Calculated properties

Calculations on substitutional Cl at the Ni site of the Σ5 (310)[001] symmetric tilt grain boundary in CsCl-type NiAl (on a Ni site at a distance of 1.3 Å from the grain boundary plane, 1 solute atom per 0.78 nm² of boundary) with r²SCAN (remark: not checked against measurements; the solute relaxes over 1 Å off that site) yield an E$_{seg}$ relative to a substitutional site in bulk NiAl (negative if bound) of -1.20 eV.